First-principles data

transition-state theory on optB88-vdW//r2SCAN+rVV10 (no better than guessing on published processes) gives the initial uptake of bis(N,N'-diisopropylacetamidinato)cobalt with no inhibitor on adsorbate-free Cu(111) against model SiOCH (methylated a-SiO2, 2.8 Si-bound CH3 and 1.4 OH per square nanometre) (precursor pressure at the surface 10 Pa) (remark: r2SCAN+rVV10 missed its lab check on sticking probabilities; first steps on ideal surfaces, not a film's selectivity; one patch of a glass that a learned potential made; the slab may have a lower form; this approach missed its lab check on selectivity; uptake on Cu(111) may be too high) a log10 of the uptake rate ratio of Cu(111) to SiOCH at 150 °C of 0.0, a log10 of the uptake rate ratio of Cu(111) to SiOCH at 250 °C of -0.1 and a log10 of the uptake rate ratio of Cu(111) to SiOCH at 350 °C of -1.1.